DFT results

crystal	space group	system	functional	remark	result
α-cristobalite SiO2(101) with 4.9 single silanols per nm²	-	reaction O-Zr(NMe2)3* + H2O → O-Zr(NMe2)2(OH)* + HNMe2 (co-reactant's ligand exchange; following O-H* + Zr(NMe2)4 → O-Zr(NMe2)3* + HNMe2; the grafted Zr is bonded to one O and one OH of the surface), 1.63 nm² cell	RPBE//r²SCAN+rVV10	not checked against measurements; other bonds change too; the starting surface has a lower form	E(separated products) − E(separated reactants) -1.37 eV; reaction energy to the adsorbed product state, referenced to the separated reactants, before desorption -0.91 eV
the reaction Ru(C2H5)Cp(CO)* → Ru(C2H5)(Cp)* + CO* on Ru(10-11)	-	-	harmonic transition-state theory on optB88-vdW//rev-vdW-DF2	the same calculation in rev-vdW-DF2 missed its lab check on barriers; a bond is so stretched that an adsorbate may be little more than its pieces; the barrier may be far too high, as the path may not begin at the reactant's lowest pose; the path may not begin at the reactant's pose	log10 of the forward rate constant in s⁻¹ at 200 °C 4.5; log10 of the forward rate constant in s⁻¹ at 300 °C 5.9; log10 of the forward rate constant in s⁻¹ at 400 °C 6.8
W5Si3 (pentatungsten trisilicide)	I4/mcm	off-center N on Si's site, the 8h Si site	r²SCAN	another form has nearly the same energy	Ω_rel (supercell size: 192 sites) -0.7 Å3; distance from the point-defect atom to the closest tungsten atom 2.01 Å; off-center displacement of the N defect atom 0.95 Å; Q_Bader(N), defect atom -1.39 e
C (carbon)	Fd-3m	substitutional Zr dopant	r²SCAN	-	nearest-neighbour Zr–C distance, charge state +1 1.88 Å; off-center displacement of Zr (charge state +1) 0.43 Å; nearest-neighbour Zr–C distance, charge state 0 1.87 Å; off-center displacement of Zr (charge state 0) 0.45 Å; nearest-neighbour Zr–C distance, charge state -1 1.89 Å; off-center displacement of Zr (charge state -1) 0.09 Å
amorphous phase of InGaZnO4 (3 K/ps quench)	-	O atom (neighbours Ga at 1.84 Å (which has 4 O), Ga at 1.86 Å (4 O), In at 2.18 Å (5 O)), pristine structure from quench run 3, 1 eV line broadening, absolute energy scale set by the measured peak of ZnO	r²SCAN with half a core hole	such values missed their lab check; a learned potential made the glass	oxygen K-edge XAS onset (0.25 Mb cross-section threshold) 532.74 eV; center of mass of the O K-edge XAS spectrum between 528 and 548 eV 538.97 eV; energy of the absorption maximum in the single-peaked O K-edge spectrum 536.3 eV
clean m-HfO2(-111)	-	F atom (bonded to W; one of 4 alike) of intact adsorbed WF6, adsorbed at an areal density of 0.76/nm²	PBEsol ΔSCF on r²SCAN+rVV10 geometries	not checked against measurements; at best metastable, as a reacted form is lower	F 1s core-electron binding energy shift (ΔCEBE) relative to F bound to W in an isolated WF6 molecule -2.99 eV
Cu (111), bare	-	reaction Ru(EtCp)2 → C14H17Ru* + H* (by C-H scission; Ru(EtCp)2 = bis(ethylcyclopentadienyl)ruthenium) at a full inhibitor layer of butylamine (bound by BuNH2 → C4H10N* + ½ H2; 6.1 per nm²), surface cell area 1.48 nm², p = 10 Pa	transition-state theory on optB88-vdW//r²SCAN+rVV10	not checked against measurements; a surface atom is drawn up, over an unknown barrier; an inhibitor lifts off the surface, over an unknown barrier; from a constrained structure, not a true saddle; includes a rearrangement of the surface; with estimated vibrations	activation energy for reaction out of the adsorbed state from the Arrhenius equation at 250 °C 2.69 eV; lg(k/s⁻¹) for the reaction starting from the adsorbed state, 250 °C -12.0; lg of the reactive collision probability at the surface at 250 °C -26.1
CH2CHCHCH2 on the (211) surface of rhodium	-	-	RPBE//rev-vdW-DF2	the same calculation in rev-vdW-DF2 missed its lab check on binding energies	adsorption free energy in the harmonic approximation at 200 °C and 10 Pa -0.42 eV; adsorption free energy in the harmonic approximation at 300 °C and 10 Pa -0.15 eV; adsorption free energy in the harmonic approximation at 400 °C and 10 Pa 0.12 eV
α-alumina	-	Al monovacancy next to Cl replacing O, charge +1, spin 1/2, about C1 symmetry, nucleus: O with 3 Al at 1.78 to 1.87 Å, 4.3 Å from the atom with the most spin	r²SCAN on HSE06 geometries	the ground state is unsure	¹⁷O quadrupolar coupling constant CQ 3.14 MHz; site spin magnetisation (Voronoi-cell integration) 0.051 electrons
amorphous In-Ga-Zn-O (In:Ga:Zn = 5:1:3)	-	O atom (neighbours Zn at 1.92 Å (which has 4 O), Zn at 2.10 Å (4 O), In at 2.12 Å (5 O), In at 2.29 Å (4 O); 2.8 Å from the defect) at an O vacancy (charge +1; the missing O was bonded to 3 In and 1 Zn; nearest metals In at 1.9 Å, In at 2.1 Å, In at 2.7 Å, Zn at 2.7 Å and In at 3.6 Å)	LAK on r²SCAN geometries	not checked against measurements; a learned potential made the glass; it may ionize in a larger cell; this form is never the stable one in HSE06	A_iso(¹⁷O) -50.6 MHz; smallest-magnitude principal value of the ¹⁷O hyperfine tensor -41.5 MHz; intermediate-magnitude principal value of the ¹⁷O hyperfine tensor -42.0 MHz; ¹⁷O hyperfine principal value (largest in magnitude) -68.4 MHz
HF2⁻ attack on Si(SiH3)3–Cl (molecular model of silicon after a halogen etch) in water with rupture of the Si–Cl bond	-	explicit solvation by 3 extra waters, 1 molar etchant, direct channel, not via an adduct	ωB97M-V/C-PCM//B3LYP-D4	this method missed its lab check; no saddle was found, so a constrained structure stands in for it	free-energy barrier from the separated reactants for Si–F bond formation and Si–Cl bond cleavage at 25 °C 63.2 kJ mol⁻¹
the reaction MoOF* → MoF* + O* on Mo(110) precovered with 8.9 C per nm²	-	1.12 nm² cell	RPBE//rev-vdW-DF2	the surface itself rearranges; the layer rearranges into a higher form than its reference, and a lower one may exist; the layer has a lower arrangement that the search missed; may include a further rebuilding of the surface; the top lies below the separated reactants or products	reverse activation barrier from the separately adsorbed products 1.11 eV
bare (110)-oriented tungsten surface	-	ordered monolayer of the phosphonic acid C6H7O3P (R-PO(OH)2 → RPO3* + H2, R = phenyl), 4.04 molecules per square nanometre, with 2 in the computational cell	r²SCAN+rVV10 on rev-vdW-DF2 geometries	this kind of calculation missed its lab check; such changes were mostly too negative	change in work function after coating (Δφ) -1.89 eV
reaction Ta(NH)* → TaN* + H* on N-terminated ε-TaN(10-11)	-	-	rev-vdW-DF2	this method missed its lab check	forward activation barrier from the adsorbed reactant 0.90 eV
clean Si(001)-2×1	-	band of the antisymmetric Si-C stretch of C bonded to four Si (mixed with the motion of the slab's own bonds; twist of SiH2 bonded to C and Si; one mode per cell) at the reacting site after the step Si2H6(g) → Si2H5* + H* (at the two atoms of one dimer (bare Si and bare C)), 2.4 nm² cell	r²SCAN+rVV10	the product may have lower forms; less sure, as it couples to atoms that were held	contribution of the assigned motion to the band 29 %
β-silicon nitride	-	N monovacancy next to a Si antisite on the N site, charge +1, spin 1/2, on the N site with 3 Si at a mean 1.73 Å and the N site with 3 Si at a mean 1.74 Å, about C1 symmetry, nucleus: Si with 4 N at 1.72 to 1.73 Å, 2.9 Å from the atom with the most spin	HSE	the isotropic part lacks core polarization	²⁹Si isotropic hyperfine coupling constant -24.7 MHz; ²⁹Si dipolar hyperfine coupling T (A∥ = a_iso + 2T) -2.14 MHz
free-standing (111) slab of cubic (Fm-3m) ZrO2 with 2 cation layers	-	symmetry-restricted, without adsorbates	one-shot HSE06 on r²SCAN+rVV10 orbitals and geometries	this method missed its lab check; keeps its phase only while its symmetry is held; the k-mesh can miss a band edge	IE from the bulk valence band edge (two-face mean) 7.72 eV
the Sc adatom on Al-terminated L12 Al3Sc(110)	-	ideal cut, lowest-energy termination	r²SCAN	this method missed its lab check on pure metals' adatoms; its lowest form is Sc on Al's site plus Al adatom; uses lower magnetic states in which it wasn't relaxed	migration energy along [001] 0.96 eV; activation energy Q for [001] diffusion, formation plus migration, at exact stoichiometry and 300 °C 1.79 eV; saddle-point energy for hopping along [001], referenced to the unreconstructed defect 0.96 eV; migration energy perpendicular to [001] 1.00 eV; activation energy for diffusion perpendicular to [001] (formation + migration), stoichiometric crystal at 300 °C 1.83 eV; energy of the saddle point for diffusion perpendicular to [001] with respect to the unreconstructed defect 1.00 eV
amorphous Ta2O5 with 4.7 OH per nm², carrying the product of O-H* + Ru(dmbd)(CO)3 → O-Ru(CO)3(dmbd·H)*	-	reaction Ru(CO)3(dmbd·H)* + H2 → RuH(CO)3(dmbd·H)* + H* (with that H on an atom that held the fragment), surface cell area 1.27 nm², p = 10 Pa	transition-state theory on ωB97M-V//r²SCAN+rVV10	not checked against measurements; one patch of a glass that a learned potential made; the precursor's own reaction is doubtful; the saddle may be that of another motion; the slab has a lower form; with estimated vibrations	lg(k/s⁻¹) for the reaction starting from the adsorbed state, 250 °C 1.4
amorphous In-Ga-Zn oxide (In:Ga:Zn = 3:1:1)	-	In atom (neighbours O at 2.12, 2.18, 2.19, 2.23, 2.25 and 2.30 Å; nearest metal Zn at 3.10 Å; 4.81 Å from the defect) at an O vacancy (charge +1; the missing O was bonded to 1 In and 3 Zn; nearest metals In at 2.1 Å, Zn at 2.2 Å, Zn at 2.5 Å, Zn at 2.7 Å and Zn at 3.3 Å)	HSE06 on r²SCAN geometries	not checked against measurements; a learned potential made the glass; it may ionize in a larger cell; this method's Ga and In couplings were 30 to 70% too small in two measured radicals; the isotropic part lacks core polarization; this form is never the stable one in HSE06	A_iso(¹¹⁵In) 174 MHz; principal ¹¹⁵In hyperfine coupling constant of least magnitude 173 MHz; ¹¹⁵In HFCC (intermediate-magnitude principal component) 173 MHz; largest-magnitude principal value of the ¹¹⁵In hyperfine tensor 178 MHz
solid Ga(C3H9As)Cl3 (C3H9As has SMILES C[As](C)C)	-	molecular solid crystallizing in P21/m, primitive cell containing 2 formula units	rev-vdW-DF2	this method missed its lab check on differences between like compounds; probably too high, as the crystal has no thermal expansion or disorder	entropy change from crystal to vapour at 298 K and a pressure of 1 bar 217 J/(mol K)